| Compound | Case | Theory | Remark | Result |
|---|---|---|---|---|
| a Mo vacancy near the interface of amorphous HfO2 on monolayer MoS2 | 3.0 Å into the monolayer MoS2 from interface 1, at a site bonded to 6 S | HSE06+D3(BJ) | one site in one model; one charge is only metastable; the carrier is trapped on other atoms nearby; not converged with the cell's size; this method missed its lab check | defect level (-2/-3) above the valence band edge of monolayer MoS<sub>2</sub> 2.14 eV; adiabatic (-2/-3) trap level below the monolayer MoS<sub>2</sub> conduction band -0.02 eV; -2/-3 trap level above the valence band edge of amorphous HfO<sub>2</sub> 2.96 eV; E<sub>C</sub> − E<sub>t</sub> (-2/-3, a-HfO<sub>2</sub>) 2.59 eV |
| an O dangling bond (backed by one Si) near the interface of amorphous SiO2 on monolayer MoS2 | 0.7 Å into the amorphous SiO2 from interface 2 | HISS | one site in one model; a metastable level in HSE06; includes a wider rearrangement of the stack; the defect moves or rebonds away from this site; the same calculation in HSE06 missed its lab check | defect level (+1/0) above the valence band edge of monolayer MoS<sub>2</sub> 1.23 eV; defect level (0/-1) above the valence band edge of monolayer MoS<sub>2</sub> 0.55 eV |
| an S vacancy with added H near the interface of amorphous Al2O3 on monolayer MoS2 | 1.5 Å into the monolayer MoS2 from interface 1 | HISS | one site in one model; one charge is only metastable; the same calculation in HSE06 missed its lab check | defect level (-1/-2) above the valence band edge of monolayer MoS<sub>2</sub> 2.54 eV |